| Crystal | Symmetry | Case | Functional | Remark | Result |
|---|---|---|---|---|---|
| Ti(0001) with 0.8 Br per nm² on its terrace | - | etch step *TiBr2 + *Br → TiBr3(g) (the Ti is an adatom, and takes Br from the terrace), 1.19 nm² cell | RPBE//r²SCAN+rVV10 | not checked against measurements; its electronic state is in doubt; other bonds change too; r2SCAN+rVV10's magnetism here may be an artefact | activation energy 0.28 eV; activation energy of the reverse reaction, measured from the adsorbed products 0.06 eV |
| hydroxylated monoclinic ZrO2(-111), with 4.5 bridging OH per nm² | - | C atom (in C12H33HfN4; bonded to 3 H and C; one of 4 alike) of reacted Hf(NEtMe)4 (turned into C12H33HfN4 (with H from the slab, on O and Zr)), coverage 0.75 per nm² | PBEsol ΔSCF on r²SCAN+rVV10 geometries | not checked against measurements; other products may be lower | C 1s core-level shift (CLS) relative to the C atom with 3 H and one C as nearest neighbors in the free Hf(NEtMe)4 molecule -0.86 eV |
| rhombohedral barium titanium oxide | - | strontium dopant on a titanium site (Sr$_{Ti}$), dopant-favourable growth limit, (Δμ_Sr, Δμ_Ti) = (-5.06, -8.9) eV with respect to the elements | r²SCAN with HSE06 band edges | not checked against measurements | defect formation energy ΔH$_{D}$,q (q = -2, E$_{F}$ = E$_{V}$) 5.16 eV; midgap formation energy 1.20 eV |
| gas-phase dissociative ionization e⁻ + Zr(NMe2)2(OH) → Zr(NMe2)(OH) + NMe2⁺ + 2 e⁻ | - | - | r²SCAN-D4//ωB97X-D3(BJ) | not checked against measurements; a ground state's spin is unsure; the ion is taken intact, though it has a lower isomer | reaction threshold energy from thermochemistry at 0 K 12.45 eV |
| gas-phase reaction Si(CH3)3(OC(CH3)(CHC(CH3)(O))) → Hacac + Si(CH2)(CH3)2 | - | Hacac: acetylacetone (enol) | r²SCAN+rVV10//PBE0-D3(BJ) | not checked against measurements | 298 K enthalpy of reaction 264.8 kJ/mol |
| Cl–Si(100)(2×1) with one Si–Cl bond per dimer atom | - | surface Si atom (bonded to 2 Si, and to 2 O of the adsorbate; 1.1 Å below the adsorbate-free surface's top heavy atom) beside intact adsorbed RuO4, θ = 0.85 nm⁻² | r²SCAN on r²SCAN+rVV10 geometries | at best metastable, as a reacted form is lower; a bond of the surface opens | ground-state Bader charge of Si 1.66 e; Si Bader charge (core-hole state, incl. hole charge) 0.92 e |
| amorphous In-Ga-Zn oxide (In:Ga:Zn = 1:3:2) | - | H on metal at an O vacancy holding one H (charge -1; with two electrons trapped on metals) | LAK on r²SCAN geometries | such values missed their lab check, which had only other elements; a learned potential made the glass; some sites may ionize in a larger cell; some sites aren't minima in HSE06; some sites include a lasting rearrangement of the glass; most sites are probably less stable than at charge +1 | ²H quadrupole coupling e²qQ/h (C_Q), average magnitude over 17 sites 0.065 MHz; min abs(C_Q) for ²H over 17 sites 0.038 MHz; ²H nuclear quadrupole coupling constant C_Q (absolute value, maximum over 17 sites) 0.090 MHz; SD (1σ) of abs(C_Q) for ²H over 17 sites 0.016 MHz; size of the quadrupole coupling C_Q of ²H (mean over the 5 sites where it's bonded to 1 Ga) 0.079 MHz; size of the quadrupole coupling C_Q of ²H (mean over the 3 sites where it's bonded to 1 Ga and 1 Zn) 0.059 MHz |
| gas-phase ion-pair formation e⁻ + Si(OMe)3(OtBu) → Si(OMe)3⁺ + OtBu⁻ + e⁻ | - | - | ωB97M-V//ωB97X-D3(BJ) | not checked against measurements | reaction threshold energy from thermochemistry at 0 K 9.67 eV |
| β-Si3N4 | P63/m | interstitial C, charge 0, spin 1, about Cs symmetry, nucleus: Si with 3 N at 1.71 to 1.74 Å and 1 C at 1.86 Å, 2.35 Å from the atom with the most spin | PBEsol on HSE06 geometries | - | net unpaired spin inside the atomic Voronoi polyhedron 0.060 electrons |
| protonolysis reaction WO$_{2}$Cl$_{2}$(g) + N$_{2}$H$_{4}$(g) → WO$_{2}$(NH$_{2}$NH)Cl(g) + HCl(g) | - | - | transition-state theory with Eckart tunneling on PBE0-D3(BJ)//ωB97X-D3(BJ) | the same calculation in ωB97M-V missed its lab check on rates | log10 k$_{HPL}$ at 100 °C (k in cm³/molecule/s) -16.1; log10 k$_{HPL}$ at 200 °C (k in cm³/molecule/s) -15.8; log10 k$_{HPL}$ at 300 °C (k in cm³/molecule/s) -15.5; log10 k$_{HPL}$ at 400 °C (k in cm³/molecule/s) -15.3 |
| the gas-phase reaction ZnCl(NHMe) → ZnCl + NHMe | - | - | a collision-limit estimate on ωB97M-V//PBE0-D3(BJ) | not checked against measurements | log10 of an upper bound on the high-pressure rate constant in s⁻¹ at 200 °C -15.7; log10 of an upper bound on the high-pressure rate constant in s⁻¹ at 300 °C -9.8; log10 of an upper bound on the high-pressure rate constant in s⁻¹ at 400 °C -5.7 |
| gaseous MoBr2(CO)3 | - | name: dibromotricarbonylmolybdenum | ωB97M-V//ωB97X-D3(BJ) | - | Mo 4d component of the MO hosting the attached electron after geometry relaxation of the anion 52 %; Br 4p component of the MO hosting the attached electron after geometry relaxation of the anion 24 %; O 2p component of the MO hosting the attached electron after geometry relaxation of the anion 11 %; C 2p component of the MO hosting the attached electron after geometry relaxation of the anion 9 %; root-mean-square radius of the excess electron's orbital at the optimized anion geometry 2.0 angstrom |
| ordered Hf$_{0.5}$Zr$_{0.5}$O$_{2}$ | Cmmm, no. 65 | aluminum dopant on a hafnium site (Al$_{Hf}$), dopant-favourable growth limit, (Δμ_Al, Δμ_Hf) = (-6.62, -9.21) eV with respect to the elements | r²SCAN with HSE06 band edges + a polaron self-interaction correction | the host itself is unstable; the chemical potentials are unsure; not checked against measurements | defect formation energy ΔH$_{D}$,q (q = 0, E$_{F}$ = E$_{V}$) 2.35 eV |
| free-standing (101) slab of polar orthorhombic (Pca21) HfO$_{2}$ with 8 cation layers | - | polar axis ∥ c, double-sided H$_{2}$O adsorption at 3 per 36 Å² per face | r²SCAN+rVV10 | not checked against measurements; it may have no barrier to the lower form; only metastable | mean Bader charge of the cations in cation layer 7 from the face the polarization points toward 2.67 e; mean Bader charge of the cations in cation layer 8 from the face the polarization points toward 2.68 e |
| an O vacancy near the interface of amorphous Al2O3 on amorphous InGa3Zn2O8 | - | 0.4 Å into the amorphous Al2O3 from interface 2, at a site bonded to 2 Al + 1 Ga + 1 In | hybrid DFT (HSE06) | one site in one model; one charge is only metastable; a nearby site is lower; a lower state of another sort isn't counted; includes a wider rearrangement of the stack; not converged with the cell's size; a lower structure may be missing; this method missed its lab check | Fermi level above the amorphous InGa$_{3}$Zn$_{2}$O$_{8}$ VBM at which charge states +2 and 0 have equal formation energy 3.63 eV; E$_{CBM}$(a-InGa$_{3}$Zn$_{2}$O$_{8}$) − ε(+2/0) -0.77 eV; Fermi level above the amorphous Al$_{2}$O$_{3}$ VBM at which charge states +2 and 0 have equal formation energy 3.26 eV; E$_{CBM}$(a-Al$_{2}$O$_{3}$) − ε(+2/0) 2.18 eV |
| Mo((CH3)3CN)N adsorbed on Mo/N-terminated β-Mo2N(001) | - | - | rev-vdW-DF2 | this method missed its lab check; the program warned about an electronic state | energy of formation from Mo(s), CH$_{4}$(g), NH$_{3}$(g) and H$_{2}$(g) 2.27 eV |